At the DFT (LDA) level, ZrTaAlC [No. 156] (remark: doubtful) shows a relative energy E_rel (reference: P-3m1 ordering) of -16.09 meV atom⁻¹.

According to RPBE, Zr2CN [No. 156] (remark: doubtful: it includes the strain energy of another functional's geometry) has a relative energy E_rel (reference: P-3m1 ordering) of -17.22 meV atom⁻¹.

At the DFT-PBEsol level, MgZnO2 [P3m1] shows a relative energy E_rel (reference: P-3m1 ordering) of -1.681 meV atom⁻¹.

According to DFT (r2SCAN), HfNbAlC [No. 156] (remark: doubtful) has a relative energy E_rel (reference: P-3m1 ordering) of -8.770 meV atom⁻¹.

According to DFT (r2SCAN), TiWAlC [No. 187] (ordered, space group P-6m2, 0% unlike pairs) (remark: doubtful: it includes the strain energy of another functional's geometry) has a relative energy E_rel (reference: P-3m1 ordering) of 17.89 meV atom⁻¹.

According to DFT-PBEsol, HfMo2N3 [P-6m2] (remark: doubtful: it includes the strain energy of another functional's geometry) has a relative energy E_rel (reference: P-3m1 ordering) of 15.65 meV atom⁻¹.

According to DFT-PBEsol, Cu2AlGaO4 [No. 149] has a relative energy E_rel (reference: P-3m1 ordering) of -2.818 meV atom⁻¹.

At the PBE+D3 level, Cu2InAlO4 [No. 162] (remark: doubtful: it includes the strain energy of another functional's geometry) shows a relative energy E_rel (reference: P-3m1 ordering) of -52.44 meV atom⁻¹.

At the PW91 level, ZrTaC2 [No. 156] (remark: doubtful: it includes the strain energy of another functional's geometry) shows a relative energy E_rel (reference: P-3m1 ordering) of -24.97 meV atom⁻¹.

According to DFT-PBE, HfNb3S8 [No. 12] (remark: doubtful: it includes the strain energy of another functional's geometry) has a relative energy E_rel (reference: P-3m1 ordering) of 0.184 meV atom⁻¹.

According to DFT-PBE, ordered Sc0.5Ga0.5N [No. 156] (remark: doubtful: it includes the strain energy of another functional's geometry) has a relative energy E_rel (reference: P-3m1 ordering) of 2.906 meV atom⁻¹.

At the PBE+D3(BJ) level, ordered AlSe0.5S0.5 [No. 187] shows a relative energy E_rel (reference: P-3m1 ordering) of 0.240 meV atom⁻¹.